* SiH4 on Si-terminated TaSi2(10-12) with 6.5 I atoms per nm² preadsorbed, lateral cell area: 1.53 nm²: r2SCAN+rVV10//rev-vdW-DF2 (remark: the search may have missed a lower arrangement of the layer; a rough estimate, and no saddle; the path's top lies elsewhere) energy to press the molecule through the layer, relative to the gas 1.29 eV